Computed values

DFT-r2SCAN predicts that tungsten replacing zirconium (next to 6 C) in Zr<sub>8</sub>In<sub>2</sub>C<sub>3</sub>N<sub>3</sub> (space group #164) (sublattice concentration 1/24) has a substitution energy of 2.18 eV.

PET-OMat-S (machine-learned potential) predicts that Hf substituting for Zr (site 3 of 3) in ScZr5N6 (space group C2/m) (1 in 15) has a substitution energy of -0.07 eV.